Simulation summary

At the HISS+SOC level, a film with its surfaces parallel to the (11-20) planes of Au2 Ga2 Sc1 Y1 (approximately 9 Å thick) shows a work function Φ of 4.39 eV. At the PBEsol+SOC level, ordered HfCuSn0.5Si0.5As in P-4m2, tetragonal shows a density of states N(E) averaged over approximately E_F ± 0.4 eV of 0.216 states/eV per atom.